First-principles data

Mg2Cd3S3Te2 (R3m), (11-20) surface, 6.4 Å film by r2SCAN+D3(BJ) => ionization energy 5.78 eV
Sc6Sb3AsSe2 (C2/m, no. 12), (010) slab, thickness t = 5.9 Å by PET-OMat-S (machine-learned potential) => surface energy 0.91 J/m2
In2Ga4Te3Se3 (Cm, no. 8), 2D sheet, number of layers: 1 by HSE06+D3(BJ) => calculated smallest direct gap 2.149 eV
Sc4Pd2NiZn (R-3m, no. 166), neutral V_Ni, 32-atom supercell by GGA-PBEsol => density of states within about 0.4 eV of the Fermi level 0.778 states/eV per atom
ZnMoO4 (P2/c), Mn substituting for Mo, 1 in 4 by RS-DDH => calculated widest gap near the Fermi level 2.692 eV, calculated gap between filled and empty levels 2.692 eV, net spin moment of the cell 1 μB, largest spin moment on one atom 2.826 μB; vs observed: undoped ZnMoO4 (wolframite, P2/c): band gap = 3.22 eV
TiW3N4 (Imm2, no. 44), neutral V_N (next to 2 Ti and 4 W), 32-atom supercell by r²SCAN => density of states within about 0.4 eV of the Fermi level 0.356 states/eV per atom
CdHg4SeTe4 (Imm2, no. 44), (010) slab, thickness t = 6.8 Å by LDA => ionization energy 5.07 eV
Mn2FePdNi8 (Amm2, no. 38), neutral V_Ni (site 3 of 5), 24-atom supercell by r²SCAN => mean outward shift of the defect site's first shell of neighbours -0.016 Å, largest shift of a host atom 0.095 Å
Ta5W4Al (P4/mmm, no. 123) by GGA-PBEsol => bulk modulus 238 GPa
WIr3 (Pm-3m, no. 221), (111) slab, thickness t = 8.9 Å by SOGGA => work function 5.39 eV
Mg2ZrTi (P4mm, no. 99), (110) slab, thickness t = 8.4 Å by GGA-PBEsol => surface energy 1.35 J/m2
CaO3 (Aea2, no. 41) by optB88-vdW => calculated smallest direct gap 2.490 eV
CdZnGe2O6 (C2/c, no. 15) by r²SCAN => shortest distance between two atoms 1.736 Å
Rb4KI5 (I4/mmm, no. 139), (100) slab, thickness t = 10.2 Å by N12 => calculated band gap 3.31 eV
Bi5Sb7, (010)-oriented film, thickness ≈ 13 Å, indexed as {11-20} in the underlying hexagonal cell, P substituted for the outermost Sb by HISS => electron affinity 4.44 eV
Ag2Zn2AlGaTe6 (P1, no. 1) by GGA-PBEsol => energy of mixing from AgZnGaTe3 and AgZnAlTe3 in the Cm structure 0.241 meV/atom
LaLu2TaO7 (Cmcm) by r²SCAN => lattice constant a 7.465 Å, lattice constant b 10.45 Å, lattice constant c 7.529 Å
Cu2FeAlO4 (P-3m1, no. 164), (11-20) slab, thickness t = 7.0 Å by GGA-PBEsol => net moment 0.32 μB/atom
HfZrTi2N4 (P4mm), (110) surface, 4.4 Å film by r²SCAN => density of states within about 0.2 eV of the Fermi level 0.462 states/eV per atom
CaBiBS4 (C2/m, no. 12), 2D sheet, thickness of 2 layers by r2SCAN+D3(BJ) => electron affinity 3.82 eV
HfSe5 (Cmcm, no. 63) by BEEF-vdW => volume 28.4 Å³/atom
La2Ir3Ga (R-3m, no. 166), Ni_Ir, 1 out of 12 by HSE => substitution energy 0.81 eV
Sc3GaN4 (C2/m, no. 12), (010) slab, thickness t = 6.2 Å by HSE12+SOC => calculated band gap 2.86 eV
TiMo3Se7Te (P1) by GGA-PBEsol => density of states within about 0.4 eV of the Fermi level 0.414 states/eV per atom
ZnBi2F8 (C2/m), O substituting for F (next to 1 Bi and 1 Zn), 1 in 32 by GGA-PBEsol => net spin moment of the cell 1 μB, largest spin moment on one atom 0.777 μB
Mg2Sc2Zr, (001)-oriented film, ~11 Å thick, indexed on the ordered crystal's axes, outermost Mg replaced by Li by MVS => work function 2.80 eV
Fe4Pd3Ni (I4/mmm, no. 139) by HSE => net moment 1.81 μB/atom
Ca2LaAg2Al7 (R-3m, no. 166) by optB88-vdW => density of states within about 0.4 eV of the Fermi level 0.415 states/eV per atom
BaMgPt2Al (I-4m2, no. 119), (100) slab, thickness t = 8.6 Å by MVS (remark: doubtful) => density of states within about 0.2 eV of the Fermi level 0.486 states/eV per atom
Mg2RhSn (P63/mmc) by r²SCAN => lattice constant a 4.526 Å, lattice constant c 8.659 Å
MnCo5Al4 (P4/mmm), neutral Al vacancy (site 2 of 2), 40-atom cell by GGA-PBEsol => density of states within about 0.4 eV of the Fermi level 0.628 states/eV per atom, spin polarisation near the Fermi level 33.62 %, largest spin moment on one atom 2.614 μB
Sc2Zn2Sn (C2/m, no. 12) by r²SCAN => volume 19.2 Å³/atom